First-principles data

CuPt-ordered GaAlAs2 by DFT (r2SCAN) → ρ 4.48 g cm⁻³, energy above the lowest-energy combination of other phases 3 meV/atom, crystal binding energy relative to isolated atoms 3.58 eV per atom